LaAgSb2 in P4/nmm / DFT (PBEsol) / cell volume per atom: 25.5 Å³/atom
orthorhombic hafnium disulfide in #62 / r2SCAN, of the electrons alone, at long wavelengths / optical anisotropy Δn: 0.470 / real part of the refractive index: 2.869; vs measured: HfS2 (P-3m1): refractive index 2.49
rhombohedral InTiS₂ in #166 / r2SCAN meta-GGA / cell volume per atom: 21.4 Å³/atom
rhombohedral BiCrF₆ in #148 / r2SCAN+U (remark: the magnetic order is undecided) / net magnetic moment μ: 0.38 μ_B/atom
distorted antiperovskite Ca₃AsN / r2SCAN meta-GGA / larger of the average electron and hole effective masses: 0.53 mₑ
orthorhombic Na₂NiP₂ in #63 / r2SCAN meta-GGA / formation energy: -0.53 eV per atom
monoclinic ordered Sn₀.₅Ge₀.₅F₂ in #4, start: r²SCAN / G₀W₀@r2SCAN / smallest vertical quasi-particle gap at the G₀W₀ level with an r²SCAN reference: 6.18 eV / smallest vertical gap minus band gap by single-shot GW on r2SCAN orbitals: 0.00 eV
monoclinic K₃CuAu₂As₂ in #12, gap: HSE06, wavelength: 589, thickness: 500 / r2SCAN meta-GGA / theoretical Kane energy at the minimum direct band gap: 1.44 eV
zincblende beryllium sulfide / r2SCAN meta-GGA / formation energy: -1.23 eV per atom; vs measured: formation enthalpy -55.8 kcal/mol (298 K)
HoTl3In4 in P4/mmm / r2SCAN meta-GGA / cell volume per atom: 26.8 Å³/atom
NaLiO in P4/nmm / vdW-DF3-opt2 / D_calc: 2.53 g cm⁻³ / formation energy ΔEcp relative to the most competing phases: 13 meV per atom
Fe7N in C2/m / r2SCAN meta-GGA / theoretical VBM–CBM gap: 0.00 eV